We ran HSE06 on r2SCAN geometries on an In atom (neighbours O at 2.12, 2.13, 2.18 and 2.24 Å; nearest metal Ga at 2.79 Å; 1.79 Å from the defect) with the most spin in its sphere at an O vacancy holding one H (charge 0; as H on metal; the missing O was bonded to 1 In, 1 Ga and 1 Zn; nearest metals Ga at 1.6 Å, In at 1.8 Å, Ga at 2.6 Å, Ga at 3.5 Å and Ga at 3.6 Å) in amorphous InGaZnO4 (remark: not checked against measurements; a learned potential made the glass; the structure isn't a minimum in HSE06; this method's Ga and In couplings were 30 to 70% too small in two measured radicals; the isotropic part lacks core polarization; this form is never the stable one in HSE06) and found that its ¹¹⁵In isotropic hyperfine coupling constant is 2261 MHz, its weakest principal hyperfine coupling to the indium-115 nucleus is 2170 MHz, its ¹¹⁵In hyperfine coupling tensor principal component (intermediate in magnitude) is 2176 MHz and its largest-magnitude eigenvalue of the In-115 hyperfine matrix is 2437 MHz. When aqueous Si–N bond cleavage by OH⁻ at a SiF-NH corner site of the Si4(NH)6 cage model of silicon nitride (other corners H-terminated) (3 additional explicit H₂O, etchant at 1 mol L⁻¹, associative reaction path) is calculated with PBE0-D3(BJ)/SMD//B3LYP-D4 (remark: this method missed its lab check; ωB97M-V's Si-N barriers are far below those from measured etch rates), the maximum Gibbs energy rise from the reactants or any minimum to a later transition state at 25 °C is 54.5 kJ mol⁻¹ and the log10 of the Eyring rate constant per bond (s⁻¹) at 25 °C and 1 M etchant is 3.2.